Compound & Symmetry & System & Functional & Remark & Result \\
\hline
cubic Ni$_{4}$RhSc & F$\bar{4}$3m, #216 & neutral vacant Sc site, simulation box of 24 atoms & HSE06 & doubtful: the cells may be in different spin or electronic states, so their differences needn't come from the stated change & density of states within about 0.4 eV of the Fermi level 0.399 states/eV per atom; spin polarisation near the Fermi level -37.05 %; net spin moment of the cell 14.84 μB; largest spin moment on one atom 0.973 μB \\
CrSnO2 & P63/mmc & Bi substituting for Sn, 1 in 8 & r2SCAN & - & density of states within about 0.4 eV of the Fermi level 0.110 states/eV per atom; spin polarisation near the Fermi level 3.28 %; net spin moment of the cell 23.76 μB; largest spin moment on one atom 2.637 μB \\
monoclinic Sn$_{2}$Au$_{3}$Ca$_{2}$ & C2/m, #12 & neutral Ca on the Au site (3-fold site), simulation box of 42 atoms & GAM & - & density of states within about 0.4 eV of the Fermi level 0.366 states/eV per atom \\
hexagonal Al$_{5}$Ba$_{5}$P & P$\bar{6}$m2, #187 & Y dopant on a Ba site (9-fold site), 1 of 15 replaced & r2SCAN+SOC & - & density of states within about 0.4 eV of the Fermi level 0.388 states/eV per atom \\
orthorhombic AuCu$_{5}$Co$_{4}$Hf$_{6}$ & Amm2, #38 & - & r2SCAN & - & density of states within about 0.4 eV of the Fermi level 0.678 states/eV per atom; energy of mixing from Hf3Co2Au3 and Hf3Co2Cu3 in the P-62m structure -4.034 meV/atom \\
tetragonal Ru$_{3}$MoTi$_{4}$ & P4/mmm, #123 & neutral vacant Mo site, simulation box of 32 atoms & HSE12s & - & density of states within about 0.4 eV of the Fermi level 0.398 states/eV per atom \\
hexagonal GaNb$_{2}$Ti$_{2}$C$_{3}$ & P6$_{3}$/mmc, #194 & - & WC & - & density of states within about 0.4 eV of the Fermi level 0.454 states/eV per atom \\
tetragonal Al$_{2}$Ir$_{2}$Mn$_{3}$Ti & P$\bar{4}$m2, #115 & Co dopant on a Mn site (14-fold site), 1 of 12 replaced & PBEsol & doubtful & density of states within about 0.4 eV of the Fermi level 0.555 states/eV per atom; spin polarisation near the Fermi level 70.74 %; net spin moment of the cell 6.142 μB; largest spin moment on one atom 2.707 μB \\
tetragonal Pd$_{3}$ScCa$_{2}$As$_{4}$ & P$\bar{4}$m2, #115 & - & PBEsol & - & density of states within about 0.4 eV of the Fermi level 0.375 states/eV per atom \\
tetragonal GaCo$_{2}$Fe & P4/mmm, #123 & neutral vacant Fe site, simulation box of 32 atoms & r2SCAN & - & density of states within about 0.4 eV of the Fermi level 0.590 states/eV per atom; spin polarisation near the Fermi level -41.21 %; net spin moment of the cell 41.32 μB; largest spin moment on one atom 3.043 μB \\
tetragonal Au$_{5}$Ti$_{3}$ & P4/mmm, #123 & - & LDA & - & density of states within about 0.4 eV of the Fermi level 0.940 states/eV per atom; largest spin moment on one atom 0.000 μB \\
rhombohedral Ni$_{3}$RuSi$_{4}$ & R3, #146 & neutral Ni on the Si site (next to 5 Ni, 2 Ru and 6 Si), simulation box of 32 atoms & HSE12s & - & density of states within about 0.4 eV of the Fermi level 0.222 states/eV per atom \\